Computed values

[HSE] PdInBi (P63mc): bulk modulus B0 = 67 GPa
[r²SCAN] tetragonal YGeS (P4/nmm): lattice parameter a = 3.769 Å, unit cell dimension c = 8.840 Å, density = 5.119 g cm⁻³, average nearest-neighbour interatomic distance = 2.728 Å
[vdW-DF-cx] orthorhombic Mo2WTaP4 (Pmm2): calculated VBM–CBM gap = 0.00 eV
[r²SCAN] Be4Se3O (P-43m), -1% uniaxial strain along [110]: lowest q = 0 optical phonon frequency ν_opt (minus sign if imaginary) = 153.8 cm⁻¹, mean high-frequency relative permittivity = 5.499, mean long-wavelength refractive index = 2.345
[HSE] orthorhombic InCu2 (Cmcm), biaxially strained by +1.5% in the (001) plane: lowest q = 0 optical phonon frequency ν_opt (minus sign if imaginary) = 67.35 cm⁻¹
[HSE] V3PtN (Pm-3m): electronic DOS in a window of about ±0.2 eV centered on the Fermi energy = 0.723 states/eV per atom, polycrystalline shear modulus in the Voigt-Reuss-Hill approximation = 106.8 GPa, VRH-averaged elastic modulus E = 285.0 GPa, C11 = 419.3 GPa, C12 = 220.2 GPa, C44 = 112.0 GPa
[GGA-PBEsol] tetragonal Cu2InSiS4 (I-42m), using the AuCu2SiS4 cell parameters: electronic DOS in a window of about ±0.2 eV centered on the Fermi energy = 0.239 states/eV per atom
[HISS+SOC] SrLa2S2F4 (I4/mmm), +1% biaxial strain in the (001) plane: calculated lowest direct bandgap = 3.137 eV, ΔE vs. the undeformed cell = 1.781 meV/atom, mean in-plane normal stress in the tension-positive convention = 1.564 GPa
[r²SCAN] Ta2NiAl3 (P63/mmc), at 5 GPa: ab-plane electron-phonon resistivity at 300 K = 28.65 μΩ cm, phonon-induced electrical resistivity in the c direction at 300 K = 8.392 μΩ cm, electron-phonon mass enhancement parameter λ = 0.136, electron mean free path at 300 K = 14.95 nm
[HSE] monoclinic ReLiCl6 (C2/m): magnetic moment per atom = 0.25 μB per atom
[HSE] hexagonal V2CPb (P6_3/mmc) (remark: without LO-TO splitting): ω_max(Γ) = 698 cm⁻¹
[DFT-LDA] K (Im-3m), -2% biaxial strain in the (001) plane: basal-plane ρλ = 19.00 10⁻¹⁶ Ω m², c-axis resistivity scaling figure of merit (ρ0λ) = 19.03 10⁻¹⁶ Ω m², ΔE vs. the undeformed cell = 1.383 meV/atom, mean in-plane normal stress in the tension-positive convention = -0.169 GPa
[r²SCAN] La2Ag2SiAl (P3m1): c-axis resistivity scaling figure of merit (ρ0λ) = 74.16 10⁻¹⁶ Ω m²
[rVV10+U] cubic perovskite FeBaO3: lowest q = 0 optical phonon frequency ν_opt (minus sign if imaginary) = 146.5 cm⁻¹
[LDA (VWN)] L11 AgSbTe2: electronic DOS in a window of about ±0.2 eV centered on the Fermi energy = 0.262 states/eV per atom, average electron speed at the Fermi level = 7.512 10⁵ m/s
[WC] tetragonal PdLa2Mg2 (I4/mmm), using the Mg2Sc2Pd cell parameters (remark: doubtful): electronic DOS in a window of about ±0.2 eV centered on the Fermi energy = 0.875 states/eV per atom
[r²SCAN] rhombohedral Sc2S3 (R-3), under 1.5 GPa pressure: static dielectric constant = 18.2
[GGA-PBEsol] orthorhombic Ti3RuCN (Amm2), using the HfTi3CN cell parameters: electronic DOS in a window of about ±0.2 eV centered on the Fermi energy = 0.716 states/eV per atom
[r²SCAN] trigonal Zn2BeCdS4 (P3m1): orientationally averaged effective hole mass (harmonic average) = 0.615 m_e
[LAK] cubic NaSrBa2 (F-43m): electronic DOS in a window of about ±0.2 eV centered on the Fermi energy = 1.446 states/eV per atom
[MVS] monoclinic TiCd2O4 (C2/m) (remark: doubtful): me* = 0.56 m_e
[SevenNet-l3i5 (machine-learned potential)] TiNb2Rh3 (P4/mmm): polycrystalline shear modulus in the Voigt-Reuss-Hill approximation = 38.50 GPa, VRH-averaged elastic modulus E = 109.2 GPa, C11 = 249.1 GPa, C12 = 192.8 GPa, C13 = 213.9 GPa, C33 = 280.6 GPa
[vdW-DF-cx] monoclinic Pd4HfLu3 (Cm), under uniaxial strain of +1.6% in the [001] direction: electronic DOS in a window of about ±0.2 eV centered on the Fermi energy = 0.586 states/eV per atom
[GGA-PBEsol] tetragonal NbCaNO2 (P4mm) (remark: doubtful: two programs disagree under PBEsol): average linear thermal expansion coefficient at 300 K = 2.519 10⁻⁶/K
[GGA-PBEsol] tetragonal MgPb2BaO (P4/mmm): cell volume per atom = 26.4 A^3/atom
[GGA-PBEsol] monoclinic PdNi5Na4 (Cm): magnetic moment per atom = 0.19 μB per atom
[DFT-LDA] monoclinic Al4PAsSb2 (Cm): E_f = -0.32 eV/atom
[r2SCAN+D3(BJ)-ATM] orthorhombic AlCdNO (Pmc2_1): cell volume per atom = 12.7 A^3/atom
[r2SCAN+SOC] LaAuSe2 (Pnnm), -4.5% biaxial strain in the (010) plane: cell volume per atom = 27.8 A^3/atom
[MACE-MPA-0 (machine-learned potential)] rhombohedral Cu4Ru (R-3m): polycrystalline shear modulus in the Voigt-Reuss-Hill approximation = 57.37 GPa, VRH-averaged elastic modulus E = 153.1 GPa, C11 = 256.7 GPa, C12 = 123.9 GPa, C13 = 93.11 GPa, C33 = 257.0 GPa
[SevenNet-0 (machine-learned potential)] rhombohedral ZnErAsO (R-3m): bulk modulus B0 = 82 GPa
[r²SCAN] rhombohedral MoWO6 (R3m), under 2 GPa pressure: cell volume per atom = 13.9 A^3/atom